At the B3LYP-D4/C-PCM level, the intermediate in the aqueous cleavage of the Si-O bond of Si(OH)3-OTi(OH)3 (a cluster model of a silicate of Ti) by OH⁻ (3 further explicit waters, etchant at 1 mol/L, associative path; at this point: adduct) shows a Si(central)–O(leaving) bond length of 1.773 Å. According to transition-state theory on rev-vdW-DF2//r²SCAN+rVV10, (ethylcyclopentadienyl)(pyrrolyl)ruthenium adsorbed on a full inhibitor layer of acetic acid (bound by AcOH + OH* → C2H3O2* + H2O; 3.4 per nm²) on amorphous SiO2 surface bearing 4.1 OH groups per nm² (1.45 nm² slab cell, gas phase at 10 Pa) (remark: not checked against measurements; one patch of a glass that a learned potential made; the slab has a lower form; with estimated vibrations) has a lg θ_eq for molecular adsorption at 250 °C, with no reactions considered of -8.8. At the optB88-vdW//rev-vdW-DF2 level, CHC adsorbed on the (111) facet of CoSi2 with Si as the terminating layer (remark: the same calculation in rev-vdW-DF2 missed its lab check) shows a formation energy relative to CH4(g) and H2(g) of 3.26 eV. According to HSE06-D3(BJ) on r²SCAN+rVV10 geometries, monolayer GaSe-type AlS on a polar monolayer of CuInP2S6 (√3×√3 on 1×1 cells, rotated by 30°, the polar layer strained to fit, as the polar layer's dipole switches from away from GaSe-type AlS to toward it) (remark: not checked against measurements) has a change in electrostatic potential difference (top vacuum minus bottom vacuum) of 1.076 V.